Calculated properties

Q: What does r²SCAN give for Ba$_6$HfSn$_3$O$_{14}$ (Amm2)?
A: The formation energy is -2.85 eV per atom.